Task: estimate the r²SCAN+rVV10 result for ZnHfF6 [R-3].
Answer: density 5.60 g/cm³, energy above competing phases 31 meV/atom and cohesive energy 5.23 eV/atom

Task: estimate the r²SCAN+rVV10 result for Sn16Zn8Cd7WSb32 [P-4].
Answer: density 5.81 g/cm³, energy above competing phases 57 meV/atom and cohesive energy 2.76 eV/atom

Q: What does r2SCAN give for ZrGd3O [Pm-3m]?
A: The density is 8.14 g/cm³, the energy above competing phases is 122 meV/atom, the cohesive energy is 5.24 eV/atom and the states at Fermi level is 0.86 per eV per atom.

Task: estimate the r²SCAN+U result for diopside (CaMgSi2O6) [C2/c].
Answer: density 3.27 g/cm³ and energy above competing phases -16 meV/atom
Measurements on CaMgSi2O6 (C2/c) find a density of 3.3 g/cm³ (diopside, specific gravity).